Task: estimate the rev-vdW-DF2 result for crystalline Ta4F20 (molecular solid crystallizing in C2/m, primitive cell containing 1 formula unit).
Answer: mean distance between bonded tantalum and fluorine atoms 1.942 Å, shortest nonbonded F...F distance between molecules 2.67 Å and shortest intermolecular Ta···F distance 3.42 Å